{"compound": "TiVSiGe", "space_group": "Pm", "system": "Ga substituting for Ge, under -0.8% of biaxial strain in the (010) plane (on the ordered crystal's own axes), 1 in 6", "method": "r2SCAN", "remark": "doubtful: it includes the strain energy of another functional's geometry", "energy of substitution [eV]": -0.15}
{"compound": "ordered BiGa0.5Al0.5O3", "space_group": "R3", "system": "Mg_{Bi} (site 1 of 2), 1 in every 8 substituted", "method": "optB88-vdW", "remark": "doubtful: it includes the strain energy of another functional's geometry", "energy of substitution [eV]": -1.66}
{"compound": "Li2Mg", "space_group": "Cmcm", "system": "Sn_{Mg}, 1 in every 12 substituted", "method": "PBEsol", "remark": "doubtful: it includes the strain energy of another functional's geometry", "energy of substitution [eV]": -1.49}
{"compound": "ordered Ge0.25Si0.75", "space_group": "R3", "system": "Bi_{Ge} (site 2 of 3), 1 in every 6 substituted", "method": "PBEsol", "energy of substitution [eV]": 1.37}
{"compound": "ScIn2Al3N6", "space_group": "P3m1", "system": "Zn substituting for In (site 1 of 2), 1 in 6", "method": "PBE", "remark": "doubtful: it includes the strain energy of another functional's geometry", "energy of substitution [eV]": 0.49}
{"compound": "2H-WS2", "space_group": "P63/mmc", "system": "V substituting for W, 1 in 8", "method": "r²SCAN+D3(BJ)", "energy of substitution [eV]": -0.23}
{"compound": "zinc-blende MgSe", "space_group": "F-43m", "system": "Au_{Mg}, 1 in every 27 substituted", "method": "PBEsol+D3", "remark": "doubtful: it includes the strain energy of another functional's geometry", "energy of substitution [eV]": 3.78}
{"compound": "HfTiSe2Te2", "space_group": "P2/m", "system": "Bi substituting for Se, 1 in 8", "method": "PBE+D3(BJ)", "energy of substitution [eV]": 2.17}